Simulation summary

Within r2SCAN+rVV10, a Zr atom (bonded to 4 Br, and to 3 Cu of the surface) of intact adsorbed ZrBr4 on clean Cu(111) surface (adsorbed at a surface density of 1.14 × 10¹⁴ per cm²) is found to have a shortest Zr-Br bond distance of 2.63 Å, a longest Zr-Br bond distance of 2.67 Å, a shortest Zr–Cu bond length to the surface of 2.42 Å, a maximum bond length r_max(Zr–Cu_surf) of 3.23 Å and a z − z(top heavy atom of the adsorbate-free surface) of 2.2 Å.